Computed values

Crystal  Symmetry  Functional  La-projected mean phonon frequency [cm-1]  Mn-projected mean phonon frequency [cm-1]  N-projected mean phonon frequency [cm-1]
orthorhombic MnLaN2  Pmmn, No. 59  DFT (r2SCAN)  135  238  410